Mg2SiGeN4 in Pc by PBEsol+D3(BJ) -> calculated smallest direct gap 3.650 eV
tetragonal perovskite lead titanate, uniaxially strained by +3% along [100] by DFT (PBE) -> calculated smallest direct gap 2.862 eV
zinc-blende ScN in F-43m by rev-vdW-DF2 -> calculated smallest direct gap 2.381 eV; vs measured: ScN (rock-salt, Fm-3m): smallest direct gap 2.1 eV
In3GaSe2S2 in P3m1, +3% biaxial strain in the (0001) plane, other dimensions held by HSE06@PBE -> calculated smallest direct gap 0.800 eV
Cs3LiGe4 in Pnma by mBJ -> calculated smallest direct gap 1.446 eV
Mo3S5Te, two-dimensional (2D) nanosheet, biaxial in-plane strain ε = +0.5% by HSE06@PBE -> calculated smallest direct gap 2.147 eV
Li2HfTeO6 in R3 by GW (G₀W₀@PBE) -> calculated smallest direct gap 6.029 eV
Ga3PAsSb in Imm2 by HSE06@PBE -> calculated smallest direct gap 1.000 eV
LuBi2O4Cl in P4/mmm by HSE06@PBE -> calculated smallest direct gap 2.867 eV
SnPt2Se6, two-dimensional (2D) nanosheet, lattice parameters set to SnPt2S6 values by r2SCAN meta-GGA -> calculated smallest direct gap 1.469 eV
SnHfSiO6 in P2 by PBE0@PBE -> calculated smallest direct gap 5.888 eV
SnSi5 in P-6m2 by MS2 -> calculated smallest direct gap 0.592 eV
4H-germanium, biaxial ε_∥ = +1%, (0001) plane by B3LYP (remark: doubtful: the step to a band edge, which was taken from another method's bands, may not hold here) -> calculated smallest direct gap 0.275 eV
rock-salt LiCl in Fm-3m, +1% uniaxial strain along [111] by GW (G₀W₀@LDA) -> calculated smallest direct gap 8.922 eV; vs measured: unstrained LiCl (rock-salt, Fm-3m): band gap 9.5 eV (approximate)
antimony telluride, two-dimensional (2D) nanosheet, biaxial in-plane strain ε = +6% by PBEsol+D3(BJ) (remark: doubtful: the gap is so narrow that the bands may be crossed or inverted) -> calculated smallest direct gap 0.739 eV
Ge9Si in R3m, (0001) plane strained biaxially by -1.5%, remaining dimensions unchanged by DFT (PBEsol) -> calculated smallest direct gap 0.341 eV